Calculations on Si (P-1) with DFT-PBEsol yield a lattice parameter along the a axis of 3.843 angstrom, a lattice parameter b of 6.327 angstrom and a cell length c of 7.165 angstrom.

Calculations on Li2MgCd(110) (Fm-3m) (film 11.8 angstroms in thickness) with DFT-PBE yield a work function φ of 3.67 eV.

With rVV10, we obtain for a sheet of WSeTe (P63mc) (1 layer) (remark: doubtful) an E_vac − E_CBM of 3.41 eV.

Calculations on a neutral H interstitial in Pt (Fm-3m) (27-atom cell, from the pure elements) with PW91 (remark: doubtful: it includes the strain energy of another functional's geometry) yield a ΔEf of 0.79 eV.

Calculations on a neutral S vacancy (VS) (site 2 of 3) in HfZrS3Se (P3m1) (calculated in a cell of 24 atoms) with DFT-HSE06 (remark: doubtful: the moment doesn't fit the electron count, so bands are partly filled on this k-mesh) yield a theoretical largest energy gap near the Fermi level of 0.293 eV, a theoretical energy gap between occupied and unoccupied states of 0.000 eV, a net magnetic moment of the simulation cell (spin only) of 1.5 Bohr magnetons and a maximum local spin moment of 0.178 Bohr magnetons.

Calculations on ZrTa2C3(10-10) (P-3m1) (film 5.5 angstroms in thickness) with optB88-vdW yield a mean density of states in a window of roughly ±0.2 eV centred on EF of 0.537 states/eV per atom.

With DFT-PBEsol, we obtain for Li-site Ga (GaLi) in lithium aluminide (LiAl) (I41/amd) (-0.75% biaxial strain in the (001) plane, 1/16 doping) a lattice parameter along the a axis of 4.436 angstrom, a cell length c of 6.422 angstrom, an average nearest-neighbor distance at the 8-coordinate dopant site of 2.730 angstrom and a relative variation of the volume per atom of 0.707 %.

Calculations on TaNb3As4P4 (Cm) with PET-MAD-S 1.6 (machine-learned potential) yield a formation energy per atom of -0.66 eV atom⁻¹.